Calculated properties

r2SCAN run on alpha-trisilicon tetranitride (remark: signs depend on the cell's orientation) finished: ions' part of the Pockels coefficient (r51) = 0.00 pm/V, ions' part of the Pockels coefficient (r13) = -0.03 pm/V, ions' part of the Pockels coefficient (r33) = 0.17 pm/V, ions' part of the Pockels coefficient (r11) = 0.06 pm/V
r2SCAN+U and HSE06 run on hexagonal CsCrF₄ (P6̄2m) (remark: signs depend on the cell's orientation) finished: piezoelectric strain coefficient (d11) = -0.1 pC/N
HSE06 + spin-orbit coupling run on antifluorite Mg2Ge (Fm-3m) finished: undoped Seebeck coefficient (300 K) = -192 μV/K, undoped Seebeck coefficient (600 K) = -79 μV/K, undoped Seebeck coefficient (900 K) = -46 μV/K
r2SCAN run on tetragonal NiPd₃S₄ (P4₂/m), for T = 600 K finished: lattice thermal conductivity within one 100 nm grain (a) = 6.1 W/(m K), lattice thermal conductivity within one 100 nm grain (b) = 6.1 W/(m K), lattice thermal conductivity within one 100 nm grain (c) = 4.5 W/(m K)